When NbIr$_8$As$_{23}$ in Pm (no spin) is calculated with DFT (r2SCAN), the calculated band gap is 0.5 eV. We ran DFT (r2SCAN) on the (100) surface plane of Y$_3$In$_2$Ga$_3$O$_{12}$ garnet (remark: may be polar) and found that its surface energy is 2.0 J/m2. We ran DFT (r2SCAN) on defect chalcopyrite cadmium gallium selenide and found that its electronic permittivity by r2SCAN is 6.62. In experiments on it, the electronic permittivity is 6.2 (along c). When La6WO12 in R-3 is calculated with hybrid DFT (HSE06), the calculated band gap is 4.6 eV.